[r²SCAN] CdZnV4O12 in P-1: mean atomic volume = 11.5 Å^3/atom
[r²SCAN+rVV10] lead iodide in Pnnm: enthalpy of formation = -0.69 eV per atom [experiment: PbI2 (CdI2 type, P-3m1): formation enthalpy = -41.85 kcal/mol (298 K)]
[HSE06] K3B6O10Cl in R3m: calculated E_g (direct) = 6.93 eV
[r²SCAN] MnBe3 in P6_3/mmc: enthalpy of formation = -0.10 eV per atom
[r²SCAN] potassium orthovanadate in P2_13: net magnetic moment μ = 0.00 μB/atom
[r²SCAN+D4] Li5CuI3Br3 in P31m: electron density-of-states effective mass = 0.37 m_0, smallest vertical gap to the next band up among states near the conduction band edge = 1.17 eV, minimum directional electron effective mass = 0.35 m_0, electron effective mass in the heaviest direction = 0.39 m_0, energy of the next band above the CBM at the same k-point, relative to the CBM = 1.29 eV, m*_DOS,h = 6.67 m_0
[r²SCAN] ThPtAg in P-6m2: enthalpy of formation = -0.65 eV per atom
[HSE06+D3] SnGeI4 in Pm: enthalpy of formation = -0.38 eV per atom
[r²SCAN] Rb2Po2O5 in Imm2: crystal density = 6.36 g/cc, energy above the lowest-energy combination of other phases = 42 meV per atom, cohesion energy = 3.52 eV per atom
[r²SCAN] Li2PdTl in F-43m: net magnetic moment μ = 0.00 μB/atom
[PBEsol with the coupling to phonons] YScB4 in P6/mmm: γ = 6.28 mJ/(mol K²)
[r²SCAN] CaNiPH in P4/nmm: net magnetic moment μ = 0.00 μB/atom
[r²SCAN+rVV10] Cs4TaP3 in Immm: net magnetic moment μ = 0.00 μB/atom
[r²SCAN] NaRh3Ga2 in P6/mmm: mean atomic volume = 16.9 Å^3/atom
[Boltzmann equation in PET-MAD, on a structure that the potential relaxed and DFT didn't] PdSeS in P2_12_12_1, temperature: 300: average lattice thermal conductivity at 300 K from the Boltzmann transport equation with a machine-learned potential = 10.09 W/(m K), isotropic average of κ_l at 300 K in the absence of isotopic disorder (MLFF-based Boltzmann transport calculation) = 10.45 W/(m K), MLIP-predicted mean relative line width of the phonon modes at 300 K from the Peierls-Boltzmann equation = 0.9 %, proportion of lattice thermal conductivity due to interband phonon tunnelling at 300 K (Boltzmann transport, machine-learned interatomic potential) = 1 %, four-phonon scattering fraction for heat-carrying phonons at 300 K (BTE, MLIP) = 12 %, MLIP-BTE mean free path Λ_50 at 50% thermal conductivity accumulation at 300 K = 52.5 nm
[r²SCAN] Nb6AuCd in Pm-3: crystal density = 9.95 g/cc, energy above the lowest-energy combination of other phases = 92 meV per atom, cohesion energy = 5.37 eV per atom, total DOS at the Fermi energy = 1.36 per eV per atom
[r²SCAN, for the best-conducting or the mean polarisation] Na3RhSi in P-6m2: lowest plasmon excitation energy (polarization-averaged or polarized along the best-conducting direction) = 7.15 eV
[r²SCAN+rVV10, harmonic] LiSn2As3O12 in Cmm2, element: Sn: 1D u_rms(Sn) at 298 K (r2SCAN+rVV10) = 0.053 Å
[r²SCAN] GaSi3P in R3m: maximum eigenvalue of the hole effective-mass tensor = 0.60 m_0, energy separation between the highest and second-highest valence bands at the VBM k-point = 0.03 eV, smallest vertical gap to the next band up among states near the conduction band edge = 0.20 eV, closest approach in energy of the top valence band to the next lower band around the VBM = 0.00 eV, energy separation between the CBM and the opposite-spin conduction band edge = 0.00 eV, depth of the highest opposite-spin valence state below the valence band maximum = 0.00 eV
[r²SCAN] calcium monofluorophosphate in P-3m1: enthalpy of formation = -3.06 eV per atom
[r²SCAN+rVV10] RbCdAs in P4/nmm: net magnetic moment μ = 0.00 μB/atom
[r²SCAN] CoMoN2 in P6_3/mmc, non-spin-polarized: enthalpy of formation = -0.24 eV per atom
[r²SCAN] AlAsO4 in P2/c, element: Al: principal component of the electric field gradient at the aluminum nucleus = -1.37 10²¹ V/m², EFG asymmetry parameter η at Al = 0.45, ²⁷Al QCC = 4.87 MHz, ν_NQR of the highest-frequency ²⁷Al line = 1.41 MHz
[r²SCAN] ThNiPb in F-43m, temperature: 300: largest eigenvalue of κ_lat (r2SCAN, phonon BTE, T = 300 K) = 10.08 W/(m K), lowest principal lattice thermal conductivity at 300 K from the phonon Boltzmann equation with r2SCAN force constants = 10.08 W/(m K), ratio of κ_L in the most conductive direction to that in the least conductive at 300 K (Boltzmann transport, r²SCAN) = 1.00, κ_L (avg., isotopically pure, 300 K, r2SCAN-BTE) = 10.14 W/(m K), mean phonon Γ/ω at 300 K (r2SCAN BTE) = 0.9 %, Λ at κ_cum/κ_L = 0.5 (r2SCAN phonon BTE, 300 K) = 33.0 nm